DFT results

At the DD-PBE0 level, N_O in a-InGaZnO4 (at an O site originally bonded to Ga at 1.89 Å, Zn at 2.02 Å, In at 2.18 Å) (remark: a learned potential made the glass; not checked against measurements, and a related check on crystals missed; a single hole may be bound too weakly; one site in one model) shows a transition level below conduction band (+1/0) of 1.76 eV, a transition level below conduction band (0/-1) of 1.27 eV, a transition level above valence band (+1/0) of 1.67 eV and a transition level above valence band (0/-1) of 2.16 eV.